| Crystal | Space group | Case | Functional | Remark | Result |
|---|---|---|---|---|---|
| hexagonal lanthanum oxide | P3̄m1, #164 | Oᵢ–Oᵢ pair, charge -2, on the O site with 6 La at 2.73 Å | DFT-r2SCAN | such values missed their lab check, which had only other elements | initial-state ΔBE(La 3d) vs. defect-free crystal (single atom at r = 0.8 Å from defect center) -0.26 eV; initial-state La 3d BE shift vs. the perfect crystal (avg. of 2 atoms, 3.1 Å from defect center) -0.08 eV; initial-state ΔBE(La 3d) vs. defect-free crystal (single atom at r = 3.4 Å from defect center) -0.44 eV; initial-state La 3d core-level binding-energy shift relative to the perfect crystal (single atom 3.9 Å from the defect center, lower value of the 2 inequivalent sites at that distance) -0.09 eV; initial-state La 3d core-level shift (CLS, binding-energy scale) from pristine bulk for one atom in the shell 3.9 Å from the defect center, higher in value of the shell's 2 site classes -0.03 eV; initial-state ΔBE(La 3d) vs. defect-free crystal (single atom at r = 4.1 Å from defect center) -0.24 eV |
| niobium trialuminide | I4/mmm, #139 | Cu_{Al} center, the lowest of the inequivalent sites, rich limits set by the pure elements or spontaneous vacancies, ignoring other compounds | PBEsol on r2SCAN geometries | not checked against measurements | solution energy of Cu under Nb-rich conditions, relative to bulk Cu -0.01 eV; solution energy of Cu under Al-rich conditions, relative to bulk Cu 0.56 eV |
| diamond-cubic germanium | Fd3̄m, #227 | Te_{Ge} center, neutral, 1e20 defects/cm³ | r2SCAN + T-matrix and Boltzmann transport | this method missed its lab check; sensitive to a small gap between the defect's levels | mean phonon-defect scattering rate τ⁻¹ at 0.5 THz from the force-constant perturbation V_K alone 0.069 ns⁻¹; mean phonon-defect scattering rate τ⁻¹ at 1 THz from the force-constant perturbation V_K alone 1.2 ns⁻¹; mean phonon-defect scattering rate τ⁻¹ at 1.5 THz from the force-constant perturbation V_K alone 9.4 ns⁻¹; mean phonon-defect scattering rate τ⁻¹ at 2 THz from the force-constant perturbation V_K alone 45 ns⁻¹; mean phonon-defect scattering rate τ⁻¹ at 3 THz from the force-constant perturbation V_K alone 26 ns⁻¹; mean phonon-defect scattering rate τ⁻¹ at 4 THz from the force-constant perturbation V_K alone 11 ns⁻¹ |
| a-In–Ga–Zn–O with cation ratio In:Ga:Zn = 1:4:1 | - | Ga atom (bonded to 4 O; 3.60 Å from the defect) at interstitial H (charge -1; as H on metal; nearest metals Ga at 1.6 Å, Zn at 2.7 Å, Ga at 3.1 Å, Ga at 3.2 Å and Zn at 3.3 Å) | DFT-r2SCAN | such values missed their lab check; a learned potential made the glass; usually not the lowest form at this charge; the sign means little, as η is near 1 | ⁷¹Ga quadrupole coupling constant (C_Q) 12.7 MHz; electric field gradient asymmetry parameter 0.94 |
| bare monoclinic HfO2(-111) | - | Cl atom (in Cl3Zr; bonded to Zr) of the adsorbed product of the step ZrCl4 → ZrCl3* + Cl*, coverage 0.76 per nm² | r2SCAN ΔSCF on r2SCAN+rVV10 geometries | not checked against measurements; the product may have lower forms | Cl 2p3/2 XPS chemical shift referenced to the Cl atom bonded to Zr in the free ZrCl₄ molecule -2.07 eV; Cl 2p3/2 BE shift, initial-state part (reference: Cl bonded to Zr in gas-phase ZrCl₄) -1.04 eV; screening contribution to the Cl 2p3/2 binding energy shift with respect to Cl bound to Zr in gaseous ZrCl₄ -1.03 eV |
| a-In–Ga–Zn–O with cation ratio In:Ga:Zn = 3:1:1 | - | O atom (of a hydroxyl; neighbours Ga at 2.16 Å (which has 5 O), In at 2.20 Å (6 O), In at 2.20 Å (6 O); H at 0.969 Å; 0.97 Å from the defect) at an O vacancy holding two H (charge +2; as one H on metal and a hydroxyl; the missing O was bonded to 4 In; nearest metals In at 2.1 Å, In at 2.5 Å, In at 2.6 Å, In at 3.1 Å and In at 3.7 Å) | DFT-r2SCAN | such values missed their lab check; a learned potential made the glass | ¹⁷O quadrupole coupling constant (C_Q) -5.76 MHz; electric field gradient asymmetry parameter 0.47 |
| Mo(110) (clean) | - | band of the symmetric Mo-C stretch of CH3 bonded to three Mo (one mode per cell) at the reacting site before the step Me* + H* → CH4 (earlier: CH4 dissociates at a bond to H), 1.1 nm² cell | r2SCAN+rVV10 | such values missed their lab check in r2SCAN+rVV10 | vibrational frequency in the harmonic approximation 402 1/cm |
| monoclinic zirconia | - | Mg_{Zr}–Cl_{O} pair, charge 0, spin 1/2, on the O site with 3 Zr at a mean 2.09 Å, about C1 symmetry, nucleus: O with 3 Zr at 2.06 to 2.17 Å, 2.56 Å from the atom with the most spin | r2SCAN on HSE06 geometries | this charge is never the stable one; in a test radical the isotropic part was over 25% off the all-electron value | isotropic ¹⁷O HFCC -19.5 MHz; anisotropic part b of the ¹⁷O hyperfine interaction (A∥ = a_iso + 2b) -17.0 MHz |
| Ir(CH₂CH)(C₂H₄)* dissociation into Ir(C₂H₄)* and CH₂CH* on Ir(100) | - | - | harmonic transition-state theory on r2SCAN+rVV10//rev-vdW-DF2 | the same calculation in rev-vdW-DF2 missed its lab check on barriers | log10 of the forward rate coefficient in s⁻¹ at 200 °C 10.9; log10 of the forward rate coefficient in s⁻¹ at 300 °C 11.2; log10 of the forward rate coefficient in s⁻¹ at 400 °C 11.4; lg(k_rev/s⁻¹) at 300 °C, site-normalised, unit coverages 8.1 |
| HZO | Pc, #7 | Rh_{Hf} center, polar orthorhombic phase, Hf and Zr in alternate (001) planes, charge +1, spin 1, about C1 symmetry, nucleus: Zr with 7 O at 2.03 to 2.33 Å, 3.4 Å from the atom with the most spin | PBEsol on HSE06 geometries | - | net unpaired spin inside the atomic Voronoi polyhedron 0.003 electrons |
| Hf-O bond breaking by H₂O₂(aq), without O-O scission, in HfO₂ modeled as a Hf(OH)₃-OHf(OH)₃ cluster | - | 3 further explicit waters, etchant at 1 mol/L, a path on which the metal first binds the new group | ωB97M-V/SMD//B3LYP-D4 | this method missed its lab check; includes the metal's uptake of water; the metal may hold too few waters; forms with a further bridge, which can be much lower, were left out | G(product complex) − G(separated reactants) at 25 °C -87.3 kJ mol⁻¹ |
| Nb4/Pt(111) | - | lowest form found, unreacted with the surface | DFT-PBEsol | the same calculation in r2SCAN+rVV10 missed its lab check; the program warned about an electronic state | per-atom atomization energy of the supported cluster, to free atoms and the bare surface 7.32 eV |
| bixbyite In2O3 | Ia-3 | Mo on In's site next to a vacancy of In, on the In site with 6 O neighbours at a mean 2.19 Å and the In site with 6 O neighbours at a mean 2.19 Å, net spin 0 μB at charge +2 and 1 μB at charge +1, in a metastable form at charge +1 | DD-r2SCAN | one charge is never the lowest (negative U); the host also self-traps holes; such barriers missed their lab check, and real ones can be far lower | E_b,p (classical, CC diagram, q = +1 before capture) 0.58 eV; E_b (Marcus), hole capture, q = +1 0.32 eV |
| cubic yttrium oxide | - | Vac_{Y}–N_{O} pair, charge -1, spin 1/2, on the Y site with 6 O at a mean 2.28 Å, about C1 symmetry | r2SCAN on HSE06 geometries | this charge is never the stable one | total nitrogen spin population 0.72 electrons; total oxygen spin population 0.26 electrons; total yttrium spin population 0.02 electrons |
| gas-phase dissociation Ga(OH)(Me-amd)2 → Ga(OH)(Me-amd) + Me-amd | - | Me-amd: N,N'-dimethylacetamidinato | r2SCAN-D4//ωB97X-D3(BJ) | not checked against measurements | BDE(0 K) 3.46 eV |
| SiH₃N(CH₃)₂(ads) → SiH₂N(CH₃)₂(ads) + H(ads) on iPr-dad-precovered (0.6 nm⁻²) Co/Si-terminated CoSi(100) | - | 1.56 nm² cell, iPr-dad: 1,4-diisopropyl-1,4-diazabutadiene | harmonic transition-state theory on RPBE//rev-vdW-DF2 | may be too fast, as any rise to the separated fragments isn't counted | log₁₀ of the reaction probability per gas-surface collision at 300 °C, without blocking by the layer -2.1 |